Compound & Symmetry & Case & Theory & Remark & Result \\
\hline
CeP$_{2}$ (cerium diphosphide) & P2$_{1}$/c, #14 & - & MACE-MPA-0 (machine-learned potential) & - & enthalpy of formation -1.03 eV/atom \\
sudovikovite (platinum diselenide) & - & point defect Y$_{\mathrm{Pt}}$, substituted fraction x = 1/9 & OFR2 & doubtful: it includes the strain energy of another functional's geometry & substitutional energy -2.37 eV \\
Cu$_{2}$Ta(11$\bar{2}$0) surface & P6/mmm, #191 & 10.5 Å slab & r2SCAN & - & calculated band gap E$_{g}$ 0.00 eV \\
double perovskite La$_{2}$LiO$_{6}$Re & - & - & HSE06 & - & calculated largest gap near E$_{F}$ 1.695 eV; calculated electronic gap between occupied and empty levels 1.385 eV; maximum atom-resolved spin moment 1.070 μB \\
Cd$_{2}$S$_{3}$SeSn & P1, #1 & - & PET-OMAD-S (machine-learned potential) & - & transverse elastic wave velocity in the polycrystal 1.783 km/s; θ$_{D}$ from elastic constants 200.8 K \\
KNa2Au3P2 & R-3m & - & PBEsol & - & average volume per atom 22.7 Å³/atom \\
IrP2 & P21/c & - & r2SCAN & - & enthalpy of formation -0.83 eV/atom \\
AlCuZn$_{2}$(100) surface & I4/mmm, #139 & 3.8 Å slab & HSE06 & - & calculated band gap E$_{g}$ 0.00 eV \\
AlNi$_{6}$Ti$_{5}$ & Immm, #71 & - & PBEsol & - & enthalpy of formation -0.44 eV/atom \\
RhTa & Pmma, #51 & - & SevenNet-0 (machine-learned potential) & - & enthalpy of formation -0.45 eV/atom \\
AgAsLi$_{2}$SSe$_{3}$ & Cm, #8 & - & PET-MAD-S 1.6 (machine-learned potential) & - & enthalpy of formation -0.62 eV/atom \\
Al$_{4}$AsN$_{2}$P(11$\bar{2}$0) surface & P3m1, #156 & 5.3 Å slab & HLE17 & - & ionization potential 6.41 eV \\
C$_{2}$NTi$_{6}$ & P4$_{2}$/mnm, #136 & - & HSE06 & - & near-Fermi-level density of states (DOS, window half-width ≈ 0.4 eV) 0.410 states/eV per atom \\
MgCdZnTe3 & Imm2 & (010) surface, 11.2 Å film & r²SCAN+rVV10 & - & specific surface energy 0.42 J m-2 \\
LaIn3Bi2 & C2/c & (001) surface, 9.2 Å film & PBEsol & - & near-Fermi-level density of states (DOS, window half-width ≈ 0.2 eV) 0.455 states/eV per atom \\
V5Pt4Pd & P4/mmm & Au substituting for Pt (site 2 of 2), 25% Au & HSE03 & - & near-Fermi-level density of states (DOS, window half-width ≈ 0.4 eV) 0.576 states/eV per atom \\
F$_{8}$LaSr$_{2}$(001) surface & Immm, #71 & 6.1 Å slab & HSE06 & - & near-Fermi-level density of states (DOS, window half-width ≈ 0.2 eV) 0.385 states/eV per atom \\
GeNi$_{3}$Se$_{4}$ & I$\bar{4}$2m, #121 & - & HSE06 & - & calculated band gap E$_{g}$ 0.00 eV \\
CaPtF6 & R-3 & Cd substituting for Ca, 1 in 4 & WC & - & calculated largest gap near E$_{F}$ 2.248 eV; calculated electronic gap between occupied and empty levels 2.248 eV \\
In$_{2}$O$_{5}$Si & P$\bar{1}$, #2 & point defect Mg$_{\mathrm{In}}$ (site 4 of 4), substituted fraction x = 1/8 & r2SCAN & - & substitutional energy -0.06 eV \\
InN$_{8}$Sc$_{5}$Y$_{2}$ & R3m, #160 & point defect S$_{\mathrm{N}}$ (site 3 of 8), substituted fraction x = 1/24 & HSE06 & - & calculated largest gap near E$_{F}$ 1.050 eV; calculated electronic gap between occupied and empty levels 0.000 eV \\
AlCa$_{2}$Rh$_{3}$Si$_{4}$ & P$\bar{4}$m2, #115 & neutral point defect Ca$_{\mathrm{i}}$, relative to the pure elements, supercell of 30 atoms & MACE-MPA-0 (machine-learned potential) & - & defect formation energy 2.84 eV \\
chalcopyrite zinc tin arsenide & - & point defect Rh$_{\mathrm{Zn}}$, substituted fraction x = 1/8 & r²SCAN+D3(BJ) & - & calculated electronic gap between occupied and empty levels 0.000 eV \\
Rb2Pt3S4 & Fmmm & (110) surface, 5.5 Å film & HSE06 & - & CBM depth below vacuum 2.59 eV \\
Ga$_{3}$O$_{14}$SbSi$_{2}$Sr$_{3}$ & P321, #150 & - & PBEsol+D3(BJ) & doubtful: it includes the strain energy of another functional's geometry & enthalpy of formation -2.63 eV/atom \\
AsAuLa & - & (11$\bar{2}$0) surface slab, about 9 Å thick, orientation given in the ordered crystal's axes, with copper in place of the outermost gold & PBEsol & - & ⟨d$_{NN}$⟩ 2.624 Å; thickness d from the bottommost to the topmost atom 6.493 Å; separation between a replacement atom and the closest atom in the rest of the thin film 2.338 Å \\
YB$_{6}$ (yttrium hexaboride) & Pm$\bar{3}$m, #221 & point defect Sb$_{\mathrm{Y}}$, substituted fraction x = 1/8 & LDA & - & near-Fermi-level density of states (DOS, window half-width ≈ 0.4 eV) 0.197 states/eV per atom \\
BaN6 & P21/m & (010) surface, 10.8 Å film & PET-OMAD-S (machine-learned potential) & - & specific surface energy 0.30 J m-2 \\
AuCuSi$_{2}$Y$_{2}$ & P$\bar{6}$m2, #187 & point defect Zn$_{\mathrm{Cu}}$, substituted fraction x = 1/4 & r2SCAN & - & substitutional energy 0.07 eV \\
Fe$_{3}$SiZr$_{2}$(10$\bar{1}$0) surface & P6$_{3}$/mmc, #194 & 4.3 Å slab & PBEsol & - & specific surface energy 2.64 J m-2 \\
CsFeCl4 & Pnma & - & r2SCAN & - & maximum atom-resolved spin moment 3.885 μB \\
GaYZn$_{2}$ & P6$_{3}$/mmc, #194 & - & PET-OMat-S (machine-learned potential) & - & lowest zone-center optical phonon frequency (negative if imaginary) 74.02 1/cm \\